formula; space group; case; functional; remark; formation energy [eV]
trigonal HfPt2S10Sn2; P3m1; neutral interstitial copper, 45-site supercell, all Δμ = 0 relative to the elemental phases; r2SCAN+rVV10; -; 0.49
trigonal Ge2Si3Sn3; P3m1; neutral silicon on the germanium site (next to 4 Si), 32-site supercell, all Δμ = 0 relative to the elemental phases; optPBE-vdW; doubtful: it includes the strain energy of another functional's geometry; 0.03
trigonal HfN3NbTa; P3m1; neutral tantalum vacancy defect (site 2 of 2), 48-site supercell, all Δμ = 0 relative to the elemental phases; BEEF-vdW; doubtful: it includes the strain energy of another functional's geometry; 1.64
monoclinic H3LiO6Se2; Pc; neutral oxygen vacancy defect (site 4 of 6), 48-site supercell, all Δμ = 0 relative to the elemental phases; PBEsol; -; 2.96
triclinic MoTe8TiW2; P1; neutral tungsten vacancy defect, 24-site supercell, all Δμ = 0 relative to the elemental phases; r2SCAN+rVV10; -; 2.57
orthorhombic Ag5BiSc6; Immm; neutral silver vacancy defect (site 3 of 3), 24-site supercell, all Δμ = 0 relative to the elemental phases; r2SCAN+SOC; doubtful: it includes the strain energy of another functional's geometry; 1.27
monoclinic AgGa2La2; C2/m; neutral gallium vacancy defect (9-fold site), 30-site supercell, all Δμ = 0 relative to the elemental phases; PBEsol; -; 1.88
orthorhombic LiNOTi; Pmmn; neutral oxygen vacancy defect, 32-site supercell, all Δμ = 0 relative to the elemental phases; r²SCAN; doubtful; 6.01
monoclinic GeIn2Na2Se6; Cc; neutral selenium vacancy defect (site 2 of 6), 44-site supercell, all Δμ = 0 relative to the elemental phases; r²SCAN; -; 1.33
triclinic CaMg11Pd; P-1; neutral palladium on the magnesium site (next to 2 Ca, 9 Mg and 1 Pd), 26-site supercell, all Δμ = 0 relative to the elemental phases; HSE06; doubtful: it includes the strain energy of another functional's geometry; -1.65
orthorhombic Ga2N4SnZn; Pmm2; neutral interstitial nitrogen, 32-site supercell, all Δμ = 0 relative to the elemental phases; HSE06; doubtful: it includes the strain energy of another functional's geometry; 3.96
monoclinic Hf2Se5SnTe; Cm; neutral interstitial tin, 27-site supercell, all Δμ = 0 relative to the elemental phases; rVV10; -; -0.14
orthorhombic As3CsMg2Zn2; Pmmm; neutral interstitial helium, 32-site supercell, all Δμ = 0 relative to the elemental phases; SevenNet-l3i5 (machine-learned potential); -; -0.01
tetragonal Si2Ti3; P4/mbm; neutral interstitial oxygen, 30-atom simulation cell, Ti-rich chemical potentials; r2SCAN+D3(BJ)-ATM; -; -4.47
orthorhombic AlAs2Ga3Sb2; Cmm2; neutral arsenic vacancy defect, 32-site supercell, all Δμ = 0 relative to the elemental phases; PBEsol; -; 2.97
orthorhombic GaInSb2; C222; neutral gallium vacancy defect (site 1 of 2), 36-site supercell, all Δμ = 0 relative to the elemental phases; MS-PBEl; doubtful: it includes the strain energy of another functional's geometry; 0.60
KBC4N4; I41/a; neutral K vacancy, 40-atom cell, from the pure elements; HSE06; doubtful: it includes the strain energy of another functional's geometry; 8.02
tetragonal FeHfMgSc; P4mm; neutral interstitial hafnium, 32-site supercell, all Δμ = 0 relative to the elemental phases; PBEsol; doubtful: a label or description may not fit the structure that was computed; 3.04
tetragonal Pt3RhSi4Zr2; P-4m2; neutral rhodium vacancy defect, 40-site supercell, all Δμ = 0 relative to the elemental phases; HSE06; doubtful: it includes the strain energy of another functional's geometry; 3.07
monoclinic C5Si7; Pm; neutral carbon vacancy defect (site 1 of 5), 48-atom simulation cell, Si-rich chemical potentials; HSE06; doubtful: it includes the strain energy of another functional's geometry; 2.15
tetragonal B2Ti3; P4/mbm; neutral boron vacancy defect, 30-atom simulation cell, B-rich chemical potentials; r2SCAN+rVV10; -; 2.99
HgZn2S2Se; R3m; neutral S vacancy (next to 1 Hg and 3 Zn), 24-atom cell, from the pure elements; MACE-MPA-0 (machine-learned potential); -; 1.84
hexagonal Sb2Ti6V; P-62m; neutral interstitial nitrogen, 27-site supercell, all Δμ = 0 relative to the elemental phases; r²SCAN; -; -2.95
orthorhombic AlMg14Sn; Amm2; neutral aluminum on the magnesium site (site 2 of 7), 32-site supercell, all Δμ = 0 relative to the elemental phases; HSE06; doubtful: it includes the strain energy of another functional's geometry; 0.03
RbBeCl3; C2/m; neutral Cl vacancy (4-fold site), 30-atom cell, from the pure elements; PBEsol; -; 4.48
cabriite (CuPd2Sn); -; neutral copper vacancy defect (next to 8 Pd and 4 Sn), 32-site supercell, all Δμ = 0 relative to the elemental phases; HSE06; doubtful: it includes the strain energy of another functional's geometry; 0.45
ZrSb; Cmcm; neutral H interstitial, 36-atom cell, Sb-rich; PBEsol; -; -1.15
trigonal S4Se4VW3; P3m1; neutral selenium on the sulfur site (site 3 of 4), 36-site supercell, all Δμ = 0 relative to the elemental phases; r2SCAN+D3(BJ); -; 0.51
BeHg3Te4; P-43m; neutral Be vacancy, 32-atom cell, from the pure elements; MS1; doubtful: it includes the strain energy of another functional's geometry; 1.39
monoclinic As2Nb5P4Ta; Cm; neutral tantalum on the niobium site (site 4 of 5), 36-site supercell, all Δμ = 0 relative to the elemental phases; r²SCAN; -; 0.22
rhombohedral Ni3Sc2Sn2; R3m; neutral nickel vacancy defect (8-fold site), 28-site supercell, all Δμ = 0 relative to the elemental phases; PBEsol; doubtful: a label or description may not fit the structure that was computed; 1.05
monoclinic Ga2In2S3Se3; C2; neutral indium on the gallium site, 30-site supercell, all Δμ = 0 relative to the elemental phases; HSE06; doubtful: it includes the strain energy of another functional's geometry; -0.16